DFT results

r2SCAN+rVV10 predicts that (diisopropylamino)silane adsorbed on a full inhibitor layer of butanethiol (bound by BuSH → C4H9S* + ½ H2; 6.1 per nm²) on bare W(110) (1.48 nm² cell) has a shortest silicon–hydrogen distance, from the molecule to an inhibitor of 2.95 Å, a h(Si) of the precursor above the uppermost heavy atom of the unperturbed layer of 3.2 Å and a total Bader charge of the adsorbed molecule of 0.01 e.